Formula & Space group & System & Theory & Calculated direct band gap [eV] \\
\hline
LiMg2AlTe4 & Pmn21 & no spin & r2SCAN+rVV10 & 3.05 \\